Ag3BiS2Br2 in R-3m by HSE06 => calculated lowest direct bandgap 1.70 eV